Computed values

crystal, space group, method, total magnetic moment per atom [μ_B/atom]
Cs2GeF6, "Fm-3m, cubic", hybrid DFT (HSE06), 0.00